When gaseous SbH(NEtMe)2 (name: bis(ethylmethylamido)hydridoantimony) is calculated with ωB97M-V//ωB97X-D3(BJ), the N 2p character of the vertically ionized orbital is 78 %, the H 1s character of the vertically ionized orbital is 14 %, the C 2p character of the vertically ionized orbital is 6 % and the rms radius of the hole orbital for vertical ionization is 2.3 Å.